1. amorphous SiO2 surface bearing 4.1 OH groups per nm², reaction O-[C4H12NSi]* + HfCp2Me2 → O-Hf(C5H5)2Me* + [C4H12NSi]Me (HfCp2Me2 = bis(cyclopentadienyl)dimethylhafnium) at a full inhibitor layer of bis(dimethylamino)dimethylsilane (bound by SiMe2(NMe2)2 + H* → SiC4H12N* + C2H7N; 2.1 per nm²), less one molecule per cell,, 1.45 nm² surface unit cell: HSE06-D3(BJ)//r2SCAN+rVV10 (remark: not checked against measurements; a higher saddle may lie on the way; from a constrained structure, not a true saddle; one patch of a glass that a learned potential made; the reference layer relaxed to a lower form; the slab has a lower form) transition-state energy (relative to the separated reactants) 2.16 eV, activation barrier (from the adsorbed state) 3.09 eV